Calculated properties

1. orthorhombic La$_4$Ge$_2$SSe in Cmmm, No. 65: r²SCAN longest La bond length in the first coordination shell 3.110 Å
2. LaCuO3 in R-3c, +2% uniaxial strain along [11-20], other dimensions held: r²SCAN (remark: doubtful: two programs disagree under PBEsol) longest La bond length in the first coordination shell 2.784 Å
3. Ba2LaTaO6 in P21/c, -1.2% biaxial strain in the (010) plane: HSE06 longest La bond length in the first coordination shell 2.387 Å, relative change in the (010) interplanar spacing 1.113 %
4. Ba2La2O5 in P21/c, +1.5% biaxial strain in the (001) plane: r²SCAN longest La bond length in the first coordination shell 2.657 Å, relative change in the (001) interplanar spacing -1.284 %
5. La4Pd3Rh in P-1, +1% biaxial strain in the (001) plane: r²SCAN longest La bond length in the first coordination shell 3.296 Å, relative change in the (001) interplanar spacing -1.261 %
6. orthorhombic LaZn$_4$Ga$_2$ in Cmmm, No. 65: r²SCAN longest La bond length in the first coordination shell 3.450 Å
7. double perovskite La2ZnIrO6, at 2.5 gigapascals: r²SCAN longest La bond length in the first coordination shell 2.768 Å, volumetric change -1.452 %
8. orthorhombic La$_4$PdAg$_3$ in Pmm2, No. 25, -0.75% biaxial strain parallel to (001): r²SCAN longest La bond length in the first coordination shell 3.431 Å, relative change in the (001) interplanar spacing 1.093 %
9. monoclinic La$_3$Cu$_2$Ge$_4$ in C2/m, No. 12, under uniaxial strain of +1.2% in the [100] direction: r²SCAN longest La bond length in the first coordination shell 3.409 Å, average transverse strain -0.247 %